DFT results

Crystal & Symmetry & Method & Elastic Debye temperature [K] \\
\hline
orthorhombic LaCoIrAsP & C222 & DFT (PBEsol) & 278.5 \\
tetragonal MgBi$_2$O$_6$ & P-42$_1$m & MACE-MPA-0 (machine-learned potential) & 347.9 \\
CsIn4I5 & R-3m & WC & 115.4 \\
TiCo6Al5 & Cmmm & DFT (PBEsol) & 571.4 \\